Simulation summary

## InP, C-for-In substitution (CIn), within the RTA at T = 300 K, neutral charge state, spin S = 1/2, off-site carbon, concentration 1x10^20 cm^-3
PBEsol (partly with r2SCAN force constants) + T-matrix and Boltzmann transport results
remark: the same calculation in r2SCAN missed its lab check; leaves out scattering by the defect's spin or reorientation
phonon frequency (below which 50% of the heat is carried): 0.92 THz
phonon mean free path (below which 50% of the heat is carried): 460 nm

## 4H-SiC (space group P63mc), Li-for-C substitution (LiC), 4H, [Li_C(k)] = 1×10²⁰ cm⁻³, q = +3, Li atom relaxed off-site, akin to an interstitial–vacancy complex, electron–phonon scattering not included, T = 300 K, BTE-RTA
HSE06 (partly with r2SCAN force constants) + T-matrix and Boltzmann transport results
remark: the same calculation in r2SCAN missed its lab check on dopants that give free carriers; the defect's scattering is probably a little low; from a small supercell, whose images affect the defect strongly
phonon frequency (below which 50% of the heat is carried): 2.4 THz
phonon mean free path (below which 50% of the heat is carried): 2100 nm